Simulation summary

Calculations on Ca2Mn2Si2C (I4/mmm) with r2SCAN+rVV10 yield a mean imaginary part of the interband dielectric function from 800 to 2500 nm of 32.

Calculations on Li3TaO4 (C2/m) with r2SCAN shifted to the HSE06 gap yield a long-wavelength refractive index of 1.94, a high-frequency dielectric constant ε_∞ of 3.76, a n(589 nm) of 1.98, a long-wavelength birefringence of 0.199, an optical anisotropy Δn (589 nm) of 0.216 and an Abbe no. of 36.

Calculations on YTaCo2Sb2 (Pmn21) with DFT (r2SCAN) yield an EFG V_zz (Y) of -2.52 ×10²¹ V/m², an EFG asymmetry parameter η at the Y site of 0.07, an EFG V_zz (Ta) of 3.80 ×10²¹ V/m², an EFG asymmetry parameter η at the Ta site of 0.37, a magnitude of the Ta quadrupole coupling constant of 292 MHz and a Ta NQR frequency ν_NQR (highest line) of 61.6 MHz.

Calculations on LiBi3O4Cl2 (Amm2) with DFT (r2SCAN) yield a b-axis hole mass m_h,b of 1.1 m₀, an a-axis hole effective mass of 2.4 m₀ and a m*_h,∥c of 5.5 m₀.

Calculations on Y2PtSn (P21/m) with DFT (r2SCAN) yield a worst-axis ρ_0λ of 128 ×10⁻¹⁶ Ω m².

With DFT (r2SCAN), we obtain for CsZn4As3 (P4/mmm) an average QTAIM charge of Cs of 0.77 e, an average QTAIM charge of Zn of 0.57 e and an average QTAIM charge of As of -1.02 e.

With DFT (r2SCAN), we obtain for TiCoRhSn (F-43m) a L* of 78, an a* of -1, a yellowness (b*) of 1 and a metric chroma C*_ab of 2.

With DFT (r2SCAN), we obtain for SrLaCu2O5 (P4/mmm) a largest sphere-integrated spin magnetisation of 0.63 Bohr magnetons.

Calculations on Na2BaPuCl8 (P2/m) with r2SCAN+U yield an average QTAIM charge of Na of 0.90 e, an average QTAIM charge of Ba of 1.64 e, an average QTAIM charge of Pu of 2.31 e and an average QTAIM charge of Cl of -0.72 e.

With DFT (r2SCAN), we obtain for La2Zn5Si (Cmcm) a density of electronic states at ε_F of 0.48 per eV per atom.

With DFT (r2SCAN), we obtain for BaCu2Sb2 (I4/mmm) a real permittivity ε′ at 633 nm of 8.4 and an imaginary permittivity ε″ at 633 nm of 17.

With r2SCAN+U, we obtain for Sr2FeTaO6 (P21/c) an enthalpy of formation of -3.0 eV/atom.